compound, symmetry, method, result
PtSiS, Pca2_1, HSE06 hybrid DFT, computed lowest direct bandgap 2.41 eV; crystallographic density Dx 8.79 g/cc
Cs2PtH6, Fm-3m, HSE06 hybrid DFT, computed lowest direct bandgap 4.86 eV